Calculated properties

At the DFT-r2SCAN level, Li migration by the vacancy mechanism in Mo2C (Pbcn) (on Mo's site, paired with a vacancy of Mo, axes a < c < b, rich limits set by the pure elements or spontaneous vacancies, ignoring other compounds) (remark: this method missed its lab check; diffusion in real samples may be far faster) shows an activation energy for diffusion including vacancy formation in the molybdenum-rich limit of 5.13 eV and an activation energy for diffusion including vacancy formation in the carbon-rich limit of 4.88 eV. According to optB86b-vdW on r2SCAN geometries, Ga diffusing by the vacancy mechanism in V2AlC (P6_3/mmc, No. 194) (substitutional on the Al site, paired with V_Al) (remark: the same calculation in r2SCAN missed its lab check; diffusion in real samples may be far faster) has a Q with thermal equilibrium vacancies (relative to bulk Al) of 3.54 eV. At the PBEsol on r2SCAN geometries level, Sb diffusing by the vacancy mechanism in Mo3Si (Pm-3n, No. 223) (at a Mo lattice site with a paired Mo vacancy, rich limits bounded by the pure elements or by spontaneously forming vacancies, no competing compounds included) (remark: the same calculation in r2SCAN missed its lab check; an upper bound; diffusion in real samples may be far faster) shows an activation energy for diffusion including vacancy formation in the molybdenum-rich limit of 3.77 eV and an activation energy for diffusion including vacancy formation in the silicon-rich limit of 3.27 eV. According to DFT-r2SCAN, Ti diffusing by the vacancy mechanism in Ni2Si (Pnma, No. 62) (Ni sublattice, paired with V_Ni, lattice parameters b < a < c, rich limits at the elemental references or the onset of spontaneous vacancy formation, other compounds not considered) (remark: this method missed its lab check; diffusion in real samples may be far faster) has an activation energy for diffusion including vacancy formation in the nickel-rich limit of 2.58 eV and an activation energy for diffusion including vacancy formation in the silicon-rich limit of 1.79 eV. According to optB86b-vdW on r2SCAN geometries, Ga diffusing by the vacancy mechanism in CoSi2 (Fm-3m, No. 225) (at a Si lattice site with a paired Si vacancy, rich limits bounded by the pure elements or by spontaneously forming vacancies, no competing compounds included) (remark: the same calculation in r2SCAN missed its lab check; a structure wasn't relaxed in its final electronic state; a saddle isn't fully relaxed; an upper bound; diffusion in real samples may be far faster) has an activation energy for diffusion including vacancy formation in the cobalt-rich limit of 3.01 eV and an activation energy for diffusion including vacancy formation in the silicon-rich limit of 3.68 eV. At the optB86b-vdW on r2SCAN geometries level, K migration by the vacancy mechanism in Hf (P63/mmc) (on Hf's site, paired with a vacancy of Hf) (remark: the same calculation in r2SCAN missed its lab check on differences between solutes) shows an activation energy of diffusion with equilibrium vacancies of 2.92 eV and an activation energy for diffusion with a frozen-in vacancy concentration of 0.60 eV. According to RPBE on r2SCAN geometries, Fe diffusing by the vacancy mechanism in NiSi2 (Fm-3m, No. 225) (at a Ni lattice site with a paired Ni vacancy, rich limits bounded by the pure elements or by spontaneously forming vacancies, no competing compounds included) (remark: the same calculation in r2SCAN missed its lab check; diffusion in real samples may be far faster) has an activation energy for diffusion including vacancy formation in the nickel-rich limit of 6.12 eV and an activation energy for diffusion including vacancy formation in the silicon-rich limit of 5.18 eV. According to optB86b-vdW on r2SCAN geometries, Pd migration by the vacancy mechanism in IrO2 (P42/mnm) (on Ir's site, paired with a vacancy of Ir, rich limits set by the pure elements or spontaneous vacancies, ignoring other compounds) (remark: the same calculation in r2SCAN missed its lab check; a structure wasn't relaxed in its final electronic state; diffusion in real samples may be far faster) has an activation energy for diffusion including vacancy formation in the iridium-rich limit of 7.32 eV and an activation energy for diffusion including vacancy formation in the oxygen-rich limit of 4.48 eV. At the PBEsol on r2SCAN geometries level, Be diffusing by the vacancy mechanism in Ni2Al3 (P-3m1, No. 164) (at an Al lattice site with a paired Al vacancy, rich limits bounded by the pure elements or by spontaneously forming vacancies, no competing compounds included) (remark: the same calculation in r2SCAN missed its lab check; an upper bound; diffusion in real samples may be far faster) shows an activation energy for diffusion including vacancy formation in the nickel-rich limit of 3.06 eV and an activation energy for diffusion including vacancy formation in the aluminum-rich limit of 4.09 eV. According to DFT-r2SCAN, Fe diffusing by the vacancy mechanism in Ni3Si (Pm-3m, No. 221) (at a Ni lattice site with a paired Ni vacancy, rich limits bounded by the pure elements or by spontaneously forming vacancies, no competing compounds included) (remark: this method missed its lab check; an upper bound; diffusion in real samples may be far faster) has an activation energy for diffusion including vacancy formation in the nickel-rich limit of 2.65 eV and an activation energy for diffusion including vacancy formation in the silicon-rich limit of 2.07 eV. At the RPBE on r2SCAN geometries level, Sc migration by the vacancy mechanism in NiAl (Pm-3m) (on Al's site, paired with a vacancy of Al, rich limits set by the pure elements or spontaneous vacancies, ignoring other compounds) (remark: the same calculation in r2SCAN missed its lab check; an upper bound; diffusion in real samples may be far faster) shows an activation energy for diffusion including vacancy formation in the nickel-rich limit of 2.36 eV and an activation energy for diffusion including vacancy formation in the aluminum-rich limit of 3.40 eV. At the DFT-r2SCAN level, Mg diffusing by the vacancy mechanism in Ti2CN (I4_1/amd, No. 141) (ordered compound, not a random alloy, X_Ti–V_Ti pair (X = migrating atom)) (remark: this method missed its lab check; diffusion in real samples may be far faster) shows a Q with thermal equilibrium vacancies (relative to bulk Ti) of 10.05 eV. At the RPBE on r2SCAN geometries level, K diffusing by the vacancy mechanism in Ag (Fm-3m, No. 225) (substitutional on the Ag site, paired with V_Ag) (remark: the same calculation in r2SCAN missed its lab check on differences between solutes) shows an activation energy of diffusion with equilibrium vacancies of 0.80 eV and an activation energy for diffusion with a frozen-in vacancy concentration of 0.17 eV. At the RPBE on r2SCAN geometries level, Ge diffusing by the vacancy mechanism in TiSi2 (Cmcm, No. 63) (substituting for Si, with an Si vacancy partner, cell setting a < c < b, rich conditions bounded by the elemental phases or by spontaneous vacancy formation, other compounds neglected) (remark: the same calculation in r2SCAN missed its lab check; diffusion in real samples may be far faster) shows an activation energy for diffusion including vacancy formation in the titanium-rich limit of 0.70 eV and an activation energy for diffusion including vacancy formation in the silicon-rich limit of 1.39 eV. According to DFT-r2SCAN, Sn diffusing by the vacancy mechanism in Pd2Si (P-62m, No. 189) (at a Pd lattice site with a paired Pd vacancy, rich limits bounded by the pure elements or by spontaneously forming vacancies, no competing compounds included) (remark: this method missed its lab check; an upper bound; diffusion in real samples may be far faster) has an activation energy for diffusion including vacancy formation in the palladium-rich limit of 2.56 eV and an activation energy for diffusion including vacancy formation in the silicon-rich limit of 1.53 eV. At the DFT-r2SCAN level, Co diffusing by the vacancy mechanism in RuSi (Pm-3m, No. 221) (at a Si lattice site with a paired Si vacancy, rich limits bounded by the pure elements or by spontaneously forming vacancies, no competing compounds included) (remark: this method missed its lab check; a structure wasn't relaxed in its final electronic state; may not be converged with the cell's size; diffusion in real samples may be far faster) shows an activation energy for diffusion including vacancy formation in the ruthenium-rich limit of 3.07 eV and an activation energy for diffusion including vacancy formation in the silicon-rich limit of 3.34 eV. According to RPBE on r2SCAN geometries, Cr diffusing by the vacancy mechanism in RuAl (Pm-3m, No. 221) (at an Al lattice site with a paired Al vacancy, rich limits bounded by the pure elements or by spontaneously forming vacancies, no competing compounds included) (remark: the same calculation in r2SCAN missed its lab check; the vacancy wasn't relaxed in its final electronic state; diffusion in real samples may be far faster) has an activation energy for diffusion including vacancy formation in the ruthenium-rich limit of 5.48 eV and an activation energy for diffusion including vacancy formation in the aluminum-rich limit of 6.75 eV. According to optB86b-vdW on r2SCAN geometries, Bi diffusing by the vacancy mechanism in RhAl (Pm-3m, No. 221) (at a Rh lattice site with a paired Rh vacancy, rich limits bounded by the pure elements or by spontaneously forming vacancies, no competing compounds included) (remark: the same calculation in r2SCAN missed its lab check; may not be converged with the cell's size; an upper bound; diffusion in real samples may be far faster) has an activation energy for diffusion including vacancy formation in the rhodium-rich limit of 4.52 eV and an activation energy for diffusion including vacancy formation in the aluminum-rich limit of 2.79 eV. At the RPBE on r2SCAN geometries level, In migration by the vacancy mechanism in Ru2Al3 (I4/mmm) (on Ru's site, paired with a vacancy of Ru, rich limits set by the pure elements or spontaneous vacancies, ignoring other compounds) (remark: the same calculation in r2SCAN missed its lab check; an upper bound; diffusion in real samples may be far faster) shows an activation energy for diffusion including vacancy formation in the ruthenium-rich limit of 5.08 eV and an activation energy for diffusion including vacancy formation in the aluminum-rich limit of 3.40 eV. According to DFT-r2SCAN, Pd migration by the vacancy mechanism in TiAlN2 (I41/amd) (an ordered alloy, on N's site, paired with a vacancy of N) (remark: this method missed its lab check; diffusion in real samples may be far faster) has an activation energy of diffusion with equilibrium vacancies, referenced to N2 of 6.82 eV. At the RPBE on r2SCAN geometries level, Au diffusing by the vacancy mechanism in TiSi (Pnma, No. 62) (on the Si site, paired with a V_Si, axes b < c < a, rich limits from the pure elements or spontaneous vacancy formation, competing phases ignored) (remark: the same calculation in r2SCAN missed its lab check; diffusion in real samples may be far faster) shows an activation energy for diffusion including vacancy formation in the titanium-rich limit of 3.84 eV and an activation energy for diffusion including vacancy formation in the silicon-rich limit of 5.32 eV. According to PBEsol on r2SCAN geometries, Os migration by the vacancy mechanism in HfB2 (P6/mmm) (on Hf's site, paired with a vacancy of Hf, rich limits set by the pure elements or spontaneous vacancies, ignoring other compounds) (remark: the same calculation in r2SCAN missed its lab check; may not be converged with the cell's size; an upper bound; diffusion in real samples may be far faster) has an activation energy for diffusion including vacancy formation in the hafnium-rich limit of 10.07 eV and an activation energy for diffusion including vacancy formation in the boron-rich limit of 6.83 eV. According to RPBE on r2SCAN geometries, Pd diffusing by the vacancy mechanism in MoSi2 (I4/mmm, No. 139) (at a Si lattice site with a paired Si vacancy, rich limits bounded by the pure elements or by spontaneously forming vacancies, no competing compounds included) (remark: the same calculation in r2SCAN missed its lab check; may not be converged with the cell's size; an upper bound; diffusion in real samples may be far faster) has an activation energy for diffusion including vacancy formation in the molybdenum-rich limit of 2.24 eV and an activation energy for diffusion including vacancy formation in the silicon-rich limit of 2.93 eV. According to optB86b-vdW on r2SCAN geometries, Cd diffusing by the vacancy mechanism in WC (P-6m2, No. 187) (at a C lattice site with a paired C vacancy, rich limits bounded by the pure elements or by spontaneously forming vacancies, no competing compounds included) (remark: the same calculation in r2SCAN missed its lab check; an upper bound; diffusion in real samples may be far faster) has an activation energy for diffusion including vacancy formation in the tungsten-rich limit of 4.56 eV and an activation energy for diffusion including vacancy formation in the carbon-rich limit of 5.06 eV. According to PBEsol on r2SCAN geometries, Al migration by the vacancy mechanism in TaN (P-62m) (on Ta's site, paired with a vacancy of Ta, rich limits set by the pure elements or spontaneous vacancies, ignoring other compounds) (remark: the same calculation in r2SCAN missed its lab check; may not be converged with the cell's size; diffusion in real samples may be far faster) has an activation energy for diffusion including vacancy formation in the tantalum-rich limit of 7.13 eV and an activation energy for diffusion including vacancy formation in the nitrogen-rich limit of 4.45 eV. According to RPBE on r2SCAN geometries, Os diffusing by the vacancy mechanism in Mo3Al (Pm-3n, No. 223) (at a Mo lattice site with a paired Mo vacancy, rich limits bounded by the pure elements or by spontaneously forming vacancies, no competing compounds included) (remark: the same calculation in r2SCAN missed its lab check; an upper bound; diffusion in real samples may be far faster) has an activation energy for diffusion including vacancy formation in the molybdenum-rich limit of 5.96 eV and an activation energy for diffusion including vacancy formation in the aluminum-rich limit of 5.65 eV. According to PBEsol on r2SCAN geometries, Ir migration by the vacancy mechanism in TaSi2 (P6222) (on Ta's site, paired with a vacancy of Ta, rich limits set by the pure elements or spontaneous vacancies, ignoring other compounds) (remark: the same calculation in r2SCAN missed its lab check; an upper bound; a lower path may be missing; diffusion in real samples may be far faster) has an activation energy for diffusion including vacancy formation in the tantalum-rich limit of 8.77 eV and an activation energy for diffusion including vacancy formation in the silicon-rich limit of 7.03 eV. At the DFT-r2SCAN level, Ga migration by the vacancy mechanism in NbN (P-6m2) (on Nb's site, paired with a vacancy of Nb, rich limits set by the pure elements or spontaneous vacancies, ignoring other compounds) (remark: this method missed its lab check; diffusion in real samples may be far faster) shows an activation energy for diffusion including vacancy formation in the niobium-rich limit of 5.78 eV and an activation energy for diffusion including vacancy formation in the nitrogen-rich limit of 3.12 eV. At the RPBE on r2SCAN geometries level, La diffusing by the vacancy mechanism in ZrN (Fm-3m, No. 225) (at a Zr lattice site with a paired Zr vacancy, rich limits bounded by the pure elements or by spontaneously forming vacancies, no competing compounds included) (remark: the same calculation in r2SCAN missed its lab check; diffusion in real samples may be far faster) shows an activation energy for diffusion including vacancy formation in the zirconium-rich limit of 5.83 eV and an activation energy for diffusion including vacancy formation in the nitrogen-rich limit of 3.86 eV. At the PBEsol on r2SCAN geometries level, Pt migration by the vacancy mechanism in Ta2N (P-31m) (on Ta's site, paired with a vacancy of Ta, rich limits set by the pure elements or spontaneous vacancies, ignoring other compounds) (remark: the same calculation in r2SCAN missed its lab check; diffusion in real samples may be far faster) shows an activation energy for diffusion including vacancy formation in the tantalum-rich limit of 5.86 eV and an activation energy for diffusion including vacancy formation in the nitrogen-rich limit of 4.28 eV. According to DFT-r2SCAN, migration of the Al vacancy in NbAl3 (I4/mmm, No. 139) (self-diffusion, chemical potentials bounded by the elemental phases or spontaneous vacancy formation, competing compounds not considered) (remark: this method missed its lab check; diffusion in real samples may be far faster) has an activation energy for diffusion including vacancy formation in the niobium-rich limit of 2.82 eV and an activation energy for diffusion including vacancy formation in the aluminum-rich limit of 3.47 eV. According to optB86b-vdW on r2SCAN geometries, Y diffusing by the vacancy mechanism in Ta2AlC (P6_3/mmc, No. 194) (Y substituting for Al together with an Al vacancy as the initial state, whose lowest-energy solute-vacancy complex places Y on an Ta site) (remark: the same calculation in r2SCAN missed its lab check; an upper bound; diffusion in real samples may be far faster) has a Q with thermal equilibrium vacancies (relative to bulk Al) of 3.68 eV.